First-principles data

Q: What does rev-vdW-DF2 give for Me-amd adsorbed on Ru(10-15) precovered with 23.6 B per nm² (1.69 nm² cell, Me-amd: N,N'-dimethylacetamidinate) (remark: this method missed its lab check on clean surfaces; the search may have missed a lower arrangement of the layer)?
A: The energy of formation from CH₄(g), NH₃(g) and H₂(g) is 1.15 eV.

Task: estimate the optB88-vdW//rev-vdW-DF2 result for SiHI2 adsorbed on Si-terminated CoSi2(111) precovered with 5.4 Co per nm² (1.12 nm² cell) (remark: the same calculation in rev-vdW-DF2 missed its lab check on clean surfaces).
Answer: energy of formation from HI(g), SiH₄(g) and H₂(g) -4.44 eV

Task: estimate the optB88-vdW//rev-vdW-DF2 result for CH₃CHOH adsorbed on CH₂CHCH₂-precovered Mo(110) with 2.7 CH₂CHCH₂ per nm² (periodic surface cell of 1.12 square nanometres) (remark: the same calculation in rev-vdW-DF2 missed its lab check on clean surfaces).
Answer: energy of formation from CH₄(g), H₂O(g) and H₂(g) 1.30 eV and shift in adsorption energy vs. the clean surface (positive if weaker) 0.33 eV

Task: estimate the DFT-r2SCAN result for an O vacancy near the interface of nitrided SiO2 on 4H-SiC(11-20) (2.0 Å into the amorphous SiO2 from interface 1, at a site bonded to 2 Si, Fermi level at the VBM of 4H-SiC, against O2 molecules) (remark: one site in one model; not checked against measurements).
Answer: E_form(q = +2) 6.63 eV, E_form(q = +1) 6.70 eV and E_form(q = 0) 5.58 eV

Task: estimate the r2SCAN+rVV10//rev-vdW-DF2 result for OCHC(C)CHO on the (100) surface of iridium (remark: the same calculation in rev-vdW-DF2 missed its lab check).
Answer: energy of formation from CH₄(g), H₂O(g) and H₂(g) 5.03 eV

Task: estimate the HISS result for an O vacancy near the interface of amorphous SiO2 on β-Ga2O3(-201) (1.2 Å into the β-Ga2O3 from interface 2, at a site bonded to 3 Ga + 1 Si, Fermi level at the VBM of β-Ga2O3, against O2 molecules) (remark: one site in one model; not checked against measurements).
Answer: E_form(q = +1) 2.74 eV and E_form(q = 0) 6.32 eV

Task: estimate the RPBE//rev-vdW-DF2 result for SiH₂CH₃ on the Si-terminated PtSi(011) surface (axes b < a < c) with a precoverage of 17.7 Pt per nm² (periodic surface cell of 1.58 square nanometres) (remark: the same calculation in rev-vdW-DF2 missed its lab check on clean surfaces; an adsorbed state may be short-lived).
Answer: energy of formation from CH₄(g), SiH₄(g) and H₂(g) -0.02 eV and shift in adsorption energy vs. the clean surface (positive if weaker) 0.21 eV

Task: estimate the optB88-vdW//rev-vdW-DF2 result for cyclo[CCCHCHCH] adsorbed on Al-terminated D023-ZrAl3(110) (remark: the same calculation in rev-vdW-DF2 missed its lab check).
Answer: formation energy with CH₄(g) and H₂(g) as reference states 5.65 eV

Task: estimate the DFT-HSE06 result for an O vacancy in amorphous In-Sn-Zn oxide (In:Sn:Zn = 4:1:1) (mean over sites, Fermi level at the conduction band minimum, against ½O2) (remark: a learned potential made the glass; not checked against measurements; some of its traps are shallow in r2SCAN, and may ionise in a larger cell; at some sites another trap is over 1 eV lower).
Answer: E_form, charge state 0 3.21 eV

Q: What does RPBE//rev-vdW-DF2 give for CHCC on the (100) surface of rhodium (remark: the same calculation in rev-vdW-DF2 missed its lab check)?
A: The formation energy with CH₄(g) and H₂(g) as reference states is 4.89 eV.

Task: estimate the HISS result for O_i near the o-Hf₀.₅Zr₀.₅O₂(100)/a-SiO₂ interface (0.8 Å into the amorphous SiO2 from interface 2, bonded to 1 O + 1 Si at charge +2, bonded to 1 Hf + 2 Si at charge -2, Fermi level at the VBM of orthorhombic Hf0.5Zr0.5O2, against O2 molecules) (remark: one site in one model; not converged with the cell's size; not checked against measurements).
Answer: E_form(q = -2) 7.40 eV

Q: What does r2SCAN+rVV10//rev-vdW-DF2 give for atomic Al adsorbed on Al-terminated RuAl(100) precovered with 14.9 Al per nm² (periodic surface cell of 1.07 square nanometres) (remark: the same calculation in rev-vdW-DF2 missed its lab check on clean surfaces; the layer is metastable)?
A: The formation energy against Al(s) is -0.14 eV and the shift in adsorption energy vs. the clean surface (positive if weaker) is -1.19 eV.